Computed values

An In atom (bonded to 5 O; to 6 O without the defect; 1.96 Å from the defect) at an O vacancy (charge 0; the missing O was bonded to 3 In and 1 Ga; nearest metals Ga at 1.8 Å, In at 2.0 Å, In at 2.3 Å, In at 2.6 Å and Ga at 3.6 Å) in a-InGaZnO4 was studied in HSE06 on r²SCAN geometries (remark: such values missed their lab check, which had only other elements; a learned potential made the glass; it may ionize in a larger cell), where its quadrupole coupling constant C_Q of ¹¹⁵In equals 94 MHz.
Within optB88-vdW//r²SCAN+rVV10, the reaction [C4H9N]H* + HfCp(NMe2)3 → [C4H9N]Hf(C5H5)(NMe2)2* + HNMe2 (HfCp(NMe2)3 = (cyclopentadienyl)tris(dimethylamido)hafnium) at a full inhibitor layer of butylamine (bound by BuNH2 + OH* → C4H10N* + H2O; 4.2 per nm²) on a-HfO2 (6.7 OH/nm²) (1.19 nm² cell) (remark: not checked against measurements; a higher saddle may lie on the way; one patch of a glass that a learned potential made) is found to have an ETS relative to the separated reactants of 1.96 eV and a ΔE‡ (from the adsorbed state) of 3.08 eV.
the gas-phase electron-impact dissociative ionization SrH + e⁻ → H⁺ + Sr + 2e⁻ was studied in ωB97M-V//ωB97X-D3(BJ) (remark: not checked against measurements), where its thermodynamic energy threshold E_thr at 0 K equals 15.10 eV.
AgSbTe2 (space group R-3m) (r2SCAN structure) was studied in PBEsol + Boltzmann transport with a constant mean free path (remark: the same calculation in r2SCAN missed its lab check; without dispersion, so weakly bound layers or chains may lie too far apart; the lattice has imaginary phonons at 295 K in one or more functionals; the mean Hall coefficient's sign depends on the scattering that is assumed), where its 295 K ordinary Hall coeff. (low field, B along a, − for electrons, + for holes) equals 7.06 ×10⁻¹⁰ m³/C, its ordinary weak-field Hall coefficient at 295 K with the field along the c axis (negative for electron-like carriers) equals 9.39 ×10⁻¹⁰ m³/C and its ordinary RH at 295 K (low-field limit, directional average, negative if electron-like) equals 7.84 ×10⁻¹⁰ m³/C.
Within PBE0-D3(BJ)//ωB97X-D3(BJ), gaseous SiH3(dmae) (name: (2-dimethylaminoethoxy)silane) (remark: not checked against measurements) is found to have an IE_v of 8.49 eV and an adiabatic IP (cation undergoes rearrangement) of 7.43 eV.
An F atom (bonded to Al; accepting 2 H bonds from O) of intact adsorbed AlMe2F on low-cristobalite SiO2 (101) facet terminated by single silanols at 4.9/nm² (coverage 0.61 per nm²) was studied in PBEsol ΔSCF on r²SCAN+rVV10 geometries (remark: not checked against measurements), where its core-level F 1s binding-energy shift (relative to F bonded to Al in gaseous AlMe2F) equals -0.21 eV.
Mg-Si co-doped wurtzite AlN with 16.7% Mg and 16.7% Si on the cation sites ((0001) film at +3% biaxial strain, one quasi-random Al32Mg8Si8N48 cell) was studied in r²SCAN+rVV10 (remark: this method missed its lab check), where its electromechanical coupling coefficient k_t² equals 15.8 %.
Within r²SCAN-D4//PBE0-D3(BJ), the gas-phase reaction TiCl3Br → TiCl3 + Br is found to have a BDE at 298 K of 338.8 kJ/mol.
A surface Mo atom (bonded to 2 O and 10 Mo, and to O of the adsorbate; 1.1 Å below the adsorbate-free surface's top heavy atom) beside intact adsorbed HCOOH on half-monolayer (2×1) phase of O in triply coordinated sites on Mo(110) (coverage 0.89 per nm²) was studied in RPBE ΔSCF on r²SCAN+rVV10 geometries (remark: at best metastable, as a reacted form is lower), where its Mo 3d5/2 BE (vs. EF, one-point calibration to experiment) equals 228.35 eV and its binding energy offset of the molybdenum 3d5/2 photoemission peak from the substrate's own peak equals 0.45 eV.
An O atom (neighbours Zn at 1.95 Å (which has 5 O), Zn at 1.96 Å (4 O), Zn at 2.07 Å (4 O), In at 2.20 Å (4 O); 3.38 Å from the defect) at an O vacancy (charge 0; the missing O was bonded to 2 In and 2 Zn; nearest metals Zn at 1.7 Å, In at 1.7 Å, In at 2.3 Å, Zn at 3.0 Å and Ga at 3.5 Å) in amorphous In-Ga-Zn oxide (In:Ga:Zn = 1:1:2) was studied in HSE06 on r²SCAN geometries (remark: such values missed their lab check; a learned potential made the glass; the structure isn't a minimum in HSE06; the sign means little, as η is near 1), where its oxygen-17 quadrupolar coupling C_Q equals -0.90 MHz and its η (EFG) equals 0.82.
amorphous In-Ga oxide (In:Ga = 1:5) was studied in DD-PBE0 (remark: a learned potential made the glass), where its high-frequency dielectric constant equals 3.36.
Within vdW-DF2, AlCl3 on unpassivated, bare Cu(100) (coverage 0.99 per nm², intact) (remark: the same calculation in r2SCAN+rVV10 missed its lab check) is found to have an adsorption energy with respect to 1/2 Al2Cl6(g) of -0.35 eV.
the gas-phase reaction [AlH2Et]2 → 2 AlH2Et was studied in a collision-limit estimate on r²SCAN-D4//PBE0-D3(BJ) (remark: not checked against measurements), where its upper limit of log10 k∞ (k∞ in s⁻¹) at 200 °C equals 2.1, its upper limit of log10 k∞ (k∞ in s⁻¹) at 300 °C equals 5.2 and its upper limit of log10 k∞ (k∞ in s⁻¹) at 400 °C equals 7.4.
Within ωB97X-D3(BJ), gaseous Pt(acac)2⁺ (doublet, cation of: bis(acetylacetonato)platinum) is found to have a zero-point vibrational energy of 6.204 eV.
Within r²SCAN+rVV10, a free-standing (110) slab of monoclinic (P21/c) Hf0.5Zr0.5O2 with 8 cation layers (Hf and Zr in alternate planes, with 2 × (O replaced by 2 F) on each face per 38 Å² cell) (remark: not checked against measurements) is found to have an eff. coordination no., cation layer 1 from the higher-vacuum-level side of 5.6, an eff. coordination no., cation layer 2 from the higher-vacuum-level side of 6.8, an eff. coordination no., cation layer 3 from the higher-vacuum-level side of 6.8, an eff. coordination no., cation layer 4 from the higher-vacuum-level side of 6.7, an eff. coordination no., cation layer 5 from the higher-vacuum-level side of 6.7 and an eff. coordination no., cation layer 6 from the higher-vacuum-level side of 6.8.
Within r²SCAN, an O atom (bonded to 3 In and 1 Zn; 3.32 Å from the defect) at an O vacancy (charge +2; the missing O was bonded to 3 In and 1 Ga; nearest metals In at 2.2 Å, In at 2.3 Å, In at 2.4 Å, Ga at 2.4 Å and In at 3.1 Å) in amorphous phase of In-Ga-Zn-O with 4:1:1 cation stoichiometry (remark: such values missed their lab check; a learned potential made the glass) is found to have an oxygen-17 quadrupolar coupling C_Q of 2.85 MHz and a η (EFG) of 0.36.
A N interstitial in GaN (charge +1, spin 1, about Cs symmetry, nucleus: Ga with 4 N at 1.90 to 1.96 Å, 1.96 Å from the atom with the most spin, mean of 3 alike) was studied in DD-PBE0 on HSE06 geometries, where its ⁶⁹Ga nuclear quadrupole coupling eQV_zz/h equals 46.2 MHz and its spin density integrated over the atom's Voronoi cell equals 0.034 electrons.
Hf0.5Zr0.5O2 (Pbcn, SG 60) with cerium at 6.25% of cation sites (clamped to the polar phase's (111) plane at +2% biaxial strain, in its own lowest orientation, one quasi-random Hf15Zr15Ce2O64 cell) was studied in GGA-PBEsol (remark: not checked against measurements), where its shortest axis of the pseudocubic unit cell equals 5.057 Å, its length of the middle pseudocubic axis equals 5.214 Å and its longest pseudocubic axis equals 5.527 Å.
the gas-phase dissociative electron attachment e⁻ + GeH2(OMe)2 → GeH2(OMe)⁻ + OCH3 was studied in PBE0-D3(BJ)//ωB97X-D3(BJ) (remark: not checked against measurements), where its thermodynamic energy threshold E_thr at 0 K equals 1.89 eV.
gaseous SF6 (name: sulfur hexafluoride) was studied in PBE0-D3(BJ)//ωB97X-D3(BJ) (remark: not checked against measurements), where its IE_v equals 14.90 eV, its IE_ad (cation made up of loosely associated fragments) equals 13.83 eV and its anion VDE equals 3.73 eV.
The reaction Hf* + 4 F* + 2 NH3(g) → Hf vacancy + HfF4(NH3)2(g) at a top Hf atom (originally bonded to 6 F) on a-HfF4 (1.39 nm² cell) was studied in ωB97M-V//r²SCAN+rVV10 (remark: not checked against measurements; one site of one small amorphous model), where its overall reaction energy, normalised to the number of atoms removed equals 1.03 eV.
pseudomorphic W on Rh(110) (1 monolayer) was studied in r²SCAN+rVV10 (remark: the slab's magnetism may be an artefact), where its work function equals 4.24 eV, its shortest bond from the contact layer to a substrate Rh atom equals 2.55 Å, its Bader partial charge per atom in the first layer equals 0.62 e, its unsigned Hirshfeld spin moment per atom in the outermost layer equals 0.00 μB and its εd − EF (top layer) equals -0.24 eV.
A Ga atom (bonded to 4 O; 3.94 Å from the defect) at an O vacancy (charge +2; the missing O was bonded to 1 In, 1 Ga and 1 Zn; nearest metals In at 2.2 Å, Zn at 2.3 Å, Ga at 2.8 Å, Zn at 3.1 Å and Zn at 3.4 Å) in amorphous phase of In-Ga-Zn-O with 1:1:4 cation stoichiometry was studied in r²SCAN (remark: such values missed their lab check; a learned potential made the glass), where its ⁷¹Ga quadrupolar coupling constant C_Q equals -18.2 MHz and its η (EFG) equals 0.20.
the gas-phase silylation Ni(CH2CHCH2)Cp + SiH4 → Ni(CH2CHCH2)(SiH3) + CpH was studied in CCSD(T)//ωB97X-D3(BJ) (remark: not checked against measurements; a large T1 diagnostic), where its 298 K reaction enthalpy equals 209.6 kJ/mol.